{"compound": "amorphous Sb38S62", "method": "r²SCAN+rVV10", "remark": "this method failed its lab check; its conductivities tend to be low", "Allen-Feldman thermal conductivity at room temperature [W/(m·K)]": 0.190}